* cobalt metal (Co) [P6₃/mmc], free-standing (0001) nanofilm (thickness 1.19 nm), 6 atomic layers, with 9.6 H atoms/nm² adsorbed in an ordered layer on the top face: GGA-PBEsol density of states at the Fermi level (per atom of the conductor) 0.928 states/(eV atom)